DFT results

r2SCAN gives Sr4Ag2O in #139 (remark: metallic, and in good metals electrons carry most of the heat) a Pugh ratio (K/G) of 2.04, a longitudinal wave velocity of 3.54 km s⁻¹, a transverse speed of sound of 1.93 km s⁻¹, a v_m of 2.15 km s⁻¹, a Debye temperature of 206 K and a minimal lattice thermal conductivity (k_min) of 0.43 W m-1 K-1. r2SCAN gives Y8Al in I4/mmm (remark: metallic, and in good metals electrons carry most of the heat) a Pugh ratio (K/G) of 1.82, a longitudinal wave velocity of 4.00 km s⁻¹, a transverse speed of sound of 2.25 km s⁻¹, a v_m of 2.51 km s⁻¹, a Debye temperature of 237 K and a minimal lattice thermal conductivity (k_min) of 0.48 W m-1 K-1. r2SCAN+U+rVV10 gives Mn2SnCl6 in P-31m a Pugh ratio (K/G) of 2.95, a longitudinal wave velocity of 4.30 km s⁻¹, a transverse speed of sound of 2.08 km s⁻¹, a v_m of 2.34 km s⁻¹, a Debye temperature of 238 K and a minimal lattice thermal conductivity (k_min) of 0.55 W m-1 K-1. r2SCAN gives SrMgSn in #62 (remark: metallic, and in good metals electrons carry most of the heat) a Pugh ratio (K/G) of 1.31, a longitudinal wave velocity of 4.31 km s⁻¹, a transverse speed of sound of 2.65 km s⁻¹, a v_m of 2.93 km s⁻¹, a Debye temperature of 281 K and a minimal lattice thermal conductivity (k_min) of 0.56 W m-1 K-1. r2SCAN+rVV10 predicts that Sn2GeTe3 in #164 has a Pugh ratio (K/G) of 1.36, a longitudinal wave velocity of 3.90 km s⁻¹, a transverse speed of sound of 2.38 km s⁻¹, a v_m of 2.63 km s⁻¹, a Debye temperature of 252 K and a minimal lattice thermal conductivity (k_min) of 0.50 W m-1 K-1. r2SCAN predicts that Pb5V3O12Cl in P63/m has a Pugh ratio (K/G) of 2.08, a longitudinal wave velocity of 3.43 km s⁻¹, a transverse speed of sound of 1.85 km s⁻¹, a v_m of 2.07 km s⁻¹, a Debye temperature of 243 K and a minimal lattice thermal conductivity (k_min) of 0.62 W m-1 K-1. r2SCAN gives CaTiPt2Zn in I-4m2 (remark: metallic, and in good metals electrons carry most of the heat) a Pugh ratio (K/G) of 4.34, a longitudinal wave velocity of 3.96 km s⁻¹, a transverse speed of sound of 1.66 km s⁻¹, a v_m of 1.88 km s⁻¹, a Debye temperature of 209 K and a minimal lattice thermal conductivity (k_min) of 0.57 W m-1 K-1. r2SCAN+rVV10 predicts that C8H9NS in #14 has a Pugh ratio (K/G) of 2.15, a longitudinal wave velocity of 3.86 km s⁻¹, a transverse speed of sound of 2.07 km s⁻¹, a v_m of 2.31 km s⁻¹, a Debye temperature of 324 K and a minimal lattice thermal conductivity (k_min) of 0.98 W m-1 K-1.